formula	space group	case	theory	remark	result
Pt<sub>6</sub>SbAsTe<sub>2</sub>	No. 160	(0001) facet	r²SCAN	-	surface energy per unit area 0.11 J/m^2
Cu<sub>4</sub>TlTeSe<sub>2</sub>	No. 123	(1 0 2) facet	r²SCAN	-	work function 4.78 eV
SnCdKRb	No. 59	-	r²SCAN	-	K<sub>0</sub> 14 GPa
VZn<sub>2</sub>N<sub>3</sub>	No. 36	-	r²SCAN	-	heat of formation -0.59 eV atom⁻¹
AlAuO<sub>2</sub>	No. 166	-	r²SCAN	-	modulus of elasticity in shear 77 GPa; elastic modulus (E) 205 GPa
Zn<sub>3</sub>CdB<sub>6</sub>O<sub>13</sub>	No. 160	(21-31) facet	r²SCAN	-	surface energy per unit area 1.21 J/m^2
barium diselenide	No. 140	temperature: 600, bands: hse06, carriers: electrons, doping: 19	strained cells' levels (r2SCAN, without spin-orbit coupling)	-	deformation potential Ξ of the conduction band 0.9 eV
PdSiSe	No. 29	-	HSE06	-	calculated minimum direct band gap 0.88 eV; calculated E<sub>gap</sub> with SO coupling 0.37 eV
IrOs<sub>3</sub>LaSb<sub>12</sub>	No. 148	-	r²SCAN	-	net magnetization 0.00 Bohr magnetons per atom
Re3CoOs	Pmma	-	r²SCAN	the magnetic order is undecided	energy of the lowest non-ferromagnetic order relative to the ferromagnetic state -58 meV per magnetic atom
Cu3Au-type Cu<sub>3</sub>Pd	-	spin-orbit: if heavy	r²SCAN	-	phonon-limited resistivity at 300 K along the most conductive direction (r2SCAN, with any spin-orbit correction) 2.75 μΩ·cm; maximum-to-minimum directional resistivity ratio from r2SCAN with any spin-orbit coupling correction 1.00; phonon contribution to the resistivity at 77 K from Ziman's formula with the r2SCAN functional and any spin-orbit coupling (SOC) correction 0.41 μΩ·cm; relative increase in electron-phonon resistivity with temperature at 300 K in r²SCAN (spin-orbit correction included, if any) 0.364 % per K; electron transport relaxation time τ<sub>tr</sub> at 300 K (Drude model, r2SCAN, incl. any SOC correction) 34.1 fs; ħω_p (r2SCAN, incl. any SOC correction) 7.21 eV
PaB<sub>12</sub>	No. 225	(3 3 1) facet	r²SCAN	-	surface energy per unit area 3.29 J/m^2